r2SCAN meta-GGA gives the (130) surface plane of Y5TlTe4 (I4/m, no. 87) a work function of 3.23 eV.
r2SCAN meta-GGA predicts that Cd4SrLi (P6/mmm, no. 191) has a V/N of 25.6 Å³/atom.
r2SCAN meta-GGA gives PtHf2N (Cmcm, no. 63) a net magnetization of 0.00 μB/atom.
r2SCAN meta-GGA gives Mo6PbS8 (R-3, no. 148) a calculated Eg of 0.00 eV.
Boltzmann equation in the hybrid HSE06 predicts that CaGaO4B (Ccc2, no. 37) has an off-diagonal share of the lattice thermal conductivity at room temperature in an HSE06 BTE calculation of 12.98 %, a lattice thermal conductivity anisotropy ratio κ_max/κ_min at room temperature (BTE, HSE06) of 1.32, a lattice thermal conductivity along the least conductive direction at room temperature (BTE, HSE06) of 3.09 W/mK, a mean ratio of phonon linewidth to phonon frequency at room temperature from the Boltzmann equation with HSE06 force constants of 2.44 % and a HSE06 lattice thermal conductivity κ_lat at room temperature, averaged over x, y and z of 3.52 W/mK.
HSE06 hybrid DFT gives TiMg3BaN4 (Cm, no. 8) a calculated Eg (direct) of 3.63 eV.
HSE06 hybrid DFT predicts that CaAg2SiSe4 (I222) has a calculated Eg (direct) of 1.31 eV.
Boltzmann equation in r²SCAN+rVV10 predicts that MgSb2Te4 (R-3m, no. 166) has a relative coherence contribution to the lattice thermal conductivity at room temperature (BTE, r2SCAN) of 10.03 % and a mean relative phonon linewidth at room temperature (BTE, r2SCAN) of 3.79 %.
HSE06 hybrid DFT predicts that chalcopyrite GaAgTe2 (temperature: 300) has a lattice thermal conductivity along the c axis at room temperature (BTE, HSE06) of 2.09 W/mK. As measured, it has a thermal conductivity of 1 W/(m K) (chalcopyrite, 300 K).
Boltzmann equation in the hybrid HSE06 predicts that spinel Sc2MgTe4 has an off-diagonal share of the lattice thermal conductivity at room temperature in an HSE06 BTE calculation of 3.78 %, a lattice thermal conductivity anisotropy ratio κ_max/κ_min at room temperature (BTE, HSE06) of 1.00, a lattice thermal conductivity along the least conductive direction at room temperature (BTE, HSE06) of 4.07 W/mK, a mean relative phonon linewidth at room temperature (HSE06) of 1.4 % and an average κL at room temperature (HSE06, BTE) of 4.07 W/mK.
r2SCAN meta-GGA gives rhombohedral AlF3 (temperature: 300, grain: 20) a lattice thermal conductivity along the c axis at room temperature (BTE, r2SCAN) of 25.51 W/mK. In experiments on AlF3 (phase not stated), the thermal conductivity is 0.31 W/(m K) (cross-plane, 0.194-0.544 um film on sapphire).
HSE06 hybrid DFT gives Ga2Mg2Te5 (P-3m1, no. 164) a calculated Eg of 0.76 eV.
DD-r²SCANH with spin-orbit coupling gives Sn3TiO8 (Immm, no. 71) a calculated Eg of 4.63 eV.
HSE06 hybrid DFT gives ZnY2BaO5 (Pnma, no. 62) an electron Fermi-surface complexity factor calculated with the HSE06 hybrid functional of 1, a HSE06 conduction-band effective mass in the light-mass direction of 0.80 m₀, a me* (HSE06, heaviest direction) of 3.83 m₀, a min[E_CB2(k) − E_CB1(k)] for k near the CBM (HSE06) of 0.00 eV, an assured Nv*K* for electrons (HSE06) of 1 and an assured conduction-band density of states effective mass at the HSE06 level of 1.17 m₀.
HSE06 hybrid DFT predicts that ZnInAsS (R3m) has a calculated Eg (direct) of 0.90 eV.
r2SCAN meta-GGA predicts that ZnSrB2O5 (C2, no. 5) has an electronic contribution to the dielectric constant of 2.88, a min. optical phonon freq. (Γ point) of 105 cm⁻¹ and a highest zone-centre vibrational frequency including the LO shift of 1500 cm⁻¹.
r2SCAN meta-GGA predicts that GdAsTe (Pnma, no. 62) has a largest atomic magnetic moment of 7.05 Bohr magnetons, a μ_0M_s of 0.00 T and a lowest energy among non-FM spin configurations, referenced to FM of -6 meV per magnetic atom.
Boltzmann equation in r²SCAN+rVV10 predicts that ordered ZnTe0.8S0.2 (Imm2, no. 44) has a relative coherence contribution to the lattice thermal conductivity at room temperature (BTE, r2SCAN) of 1.27 %, a ratio of largest to smallest principal lattice thermal conductivity at room temperature from the phonon Boltzmann equation at the r²SCAN level of 1.28, a worst-direction phonon thermal conductivity kph at room temperature (Boltzmann transport, r2SCAN) of 7.91 W/mK, a mean relative phonon linewidth at room temperature (BTE, r2SCAN) of 1.27 % and an average lattice thermal conductivity at room temperature (r2SCAN+rVV10) of 9.02 W/mK.
r2SCAN meta-GGA predicts that SnCdAg2Se3S (Cm, no. 8) has a K0 of 51 GPa.
derived from AMSET without the carriers' screening of phonons (r²SCAN's bands fitted to HSE06's, with spin-orbit coupling), and from the phonons' Boltzmann equation (r²SCAN+rVV10) gives AlInAg2Se4 (I-4, no. 82) a peak n-type ZT at 600 K with the lattice thermal conductivity scaled from 300 K of 0.694.
isotropic Eliashberg theory in r²SCAN predicts that NbZrC2 (C2/m, no. 12) (spin-orbit: if heavy) has an isotropic Eliashberg Tc of 5.8 K.
r2SCAN meta-GGA gives Ga8Fe2Ce (Pbam, no. 55) a V/N of 16.4 Å³/atom.
LDA against the same mixture relaxed again predicts that FeZr4N2 (Cmcm, no. 63) (compare: mixture) has an E(compound) − E(competing-phase mixture) in DFT-LDA of 1 meV per atom.
r²SCAN+DMFT at 600 K with J = 0.3 eV and a fixed double counting, paramagnetic, with an assumed rate for phonons gives Fe2Co3Ge (P-3m1) (j: 0.3, double counting: fixed, bands: r2scan, kelvin: 600) an electrical resistivity ρ of the paramagnetic phase at 600 K from DMFT of 78 μΩ-cm.
r2SCAN meta-GGA gives the (111) surface plane of InPd4Ge (Pnma, no. 62) a specific surface energy of 1.24 J/m².
Meep, on r²SCAN predicts that B35 FeGe has a wire-grid extinction ratio (ER) at λ = 365 nm of 29.0 dB and a 365 nm transmittance as a wire-grid polarizer of 65 %.
r2SCAN meta-GGA predicts that Bi2Te3-type In2Te3 has an rms group velocity of electrons at the Fermi energy of 6.69 10⁵ m/s, a plasma frequency for light polarized along a of 2.49 eV, a plasma frequency for light polarized along b of 2.49 eV, an ωp (E ∥ c) of 3.37 eV and a mean in-plane plasma energy ħω_p from r²SCAN of 2.49 eV.
r2SCAN meta-GGA gives Ni3Ta2Si Laves phase a V/N of 12.8 Å³/atom.
r2SCAN meta-GGA gives the (11-20) surface plane of ordered Mg0.2Zn0.8O (P3m1, no. 156) an ionisation energy of 5.89 eV.
r2SCAN meta-GGA gives CsAsTeO6 (P312, no. 149) an electronic contribution to the dielectric constant from r2SCAN of 2.95.
Eliashberg theory (on r²SCAN's linear response, with PBEsol's spin-orbit correction) gives In4SbTe3 (I4/mmm) a product λ⟨ω²⟩ of EPC constant and mean square phonon frequency in r2SCAN, with any SOC correction of 56 meV² and a logarithmic average phonon frequency ω_log in r2SCAN, including any spin-orbit correction of 9.4 meV.
HSE06 hybrid DFT gives CuPmOSe (P4/nmm, no. 129) (remark: 4f levels left out) a calculated Eg of 2.52 eV.